DFT results

Within r2SCAN+rVV10, the strontium gallium niobium oxide Sr2GaNbO6 (space group I4/m, #87) is found to have a max(⟨m_e*⟩, ⟨m_h*⟩) of 1.87 m₀ and an average effective mass m* of the heavier charge carrier relative to that of the lighter one of 1.01.
Within r²SCAN, RbLiCoH5 (space group Pmmm) is found to have a theoretical density of 2.51 g/cm^3 and a cohesive energy of 2.53 eV per atom.
the strontium lanthanum platinum silicide SrLaPt2Si2 (space group Imm2, #44) was studied in r²SCAN, where its theoretical density equals 8.31 g/cm^3, its cohesive energy equals 5.51 eV per atom and its N(E_F) equals 0.563 per eV per atom.
Within r²SCAN, LiRh2Ga (space group Fm-3m) is found to have a net magnetic moment μ of 0.00 Bohr magnetons per atom.